low-density amorphous InGaZnO4 (5.24 g/cm³), O atom (bonded to 2 Ga and 1 Zn; 3.05 Å from the defect) at interstitial H (charge -1; as H on metal; nearest metals Zn at 1.7 Å, Zn at 1.8 Å, Zn at 3.5 Å, Ga at 3.6 Å and In at 3.7 Å) by HSE06 on r2SCAN geometries (remark: such values missed their lab check; a learned potential made the glass; usually not the lowest form at this charge; includes a lasting rearrangement of the glass) -> electric quadrupole coupling constant C_Q of the O-17 nucleus 3.92 MHz